Computed values

[Quantum ESPRESSO (PBE)] 10-micron zincblende SiC film with a doping level of 3.5 x 10^15 cm^-3 (remark: an upper limit): log₁₀ J_tun at breakdown = -20 A/cm²